Compound & Functional & Work of interfacial separation [J/m2] & Smallest cross-interface atomic separation [Å] & Interface dipole [eV] \\
\hline
MoSe$_{2}$(0001) with a Tb$_{2}$O$_{2}$Te(101) overlayer, fit 2 & r2SCAN+rVV10 & 0.524 & 3.06 & -1.03 \\